formula & theory & remark & Schottky barrier Φ$_{n}$ [eV] & Schottky barrier Φ$_{p}$ [eV] \\
\hline
Nb$_{2}$CS$_{2}$/single-layer HfS$_{2}$ junction & r2SCAN+rVV10 with HSE06 band edges & this method failed a lab check: a barrier's change between two contacts, against spectra & 0.786 & 1.27 \\
VS$_{2}$/single-layer SnO junction & r2SCAN+rVV10 with HSE06 band edges & this method failed a lab check: a barrier's change between two contacts, against spectra & 2.92 & 1.06 \\